Computed values

r²SCAN run on reduced-density amorphous InGaZnO4 (ρ = 5.53 g cm⁻³), O atom (bonded to 1 In, 1 Ga and 1 Zn at 1.80 to 2.17 Å), sample 1, generated by quenching, no defect introduced (remark: such values missed their lab check; a learned potential made the glass) finished: quadrupole coupling C_Q of ¹⁷O = 5.53 MHz, field-gradient asymmetry η = 0.86